DFT (r2SCAN) gives an In atom (bonded to 5 O; 2.95 Å from the defect) at interstitial H (charge +1; as a hydroxyl; nearest metals Zn at 2.4 Å, In at 2.6 Å, Zn at 2.6 Å, Zn at 2.8 Å and In at 2.9 Å) in low-density a-InGaZnO4 model with ρ = 5.24 g·cm⁻³ (remark: not checked against measurements; a learned potential made the glass; without the cell's charged background, about 0.2 eV higher per unit of positive charge; with the core hole its sign may differ) an In 1s binding energy shift in the initial-state approximation, relative to the In mean in the pristine film of -0.03 eV and a change in the atom's initial-state In 1s binding energy on introducing the defect of 0.19 eV.